{"compound": "FeRh2IrO8", "space_group": "#65", "method": "r2SCAN+U", "density of states at the Fermi level with spin-orbit coupling [per eV per atom]": 0.40}
{"compound": "CaZn2Ga3", "space_group": "#191", "method": "r²SCAN", "lightness (L*)": 84, "CIELAB a*": 3, "CIELAB b* (+ yellow, − blue)": -6, "chroma C*": 7}
{"compound": "ScPdGa", "space_group": "Pnma", "method": "r²SCAN", "ω_p [eV]": 4.58, "rms band velocity at the Fermi level [×10⁵ m/s]": 5.50, "bulk resistivity × electron mean free path [×10⁻¹⁶ Ω m²]": 13.4, "lowest Drude plasma frequency [eV]": 3.56, "plasma frequency along the direction where it is highest [eV]": 5.56, "resistivity–mean free path product along the best axis [×10⁻¹⁶ Ω m²]": 9.46}
{"compound": "Ba2La4Bi3N2", "space_group": "#139", "method": "r2SCAN+rVV10", "N_5d(E_F) of Ba in states/(eV·Ba atom)": 0.093, "N_5d(E_F) of La in states/(eV·La atom)": 0.60, "N_4f(E_F) of La in states/(eV·La atom)": 0.047, "N_6s(E_F) of Bi in states/(eV·Bi atom)": 0.002, "N_6p(E_F) of Bi in states/(eV·Bi atom)": 0.084, "N_2p(E_F) of N in states/(eV·N atom)": 0.033}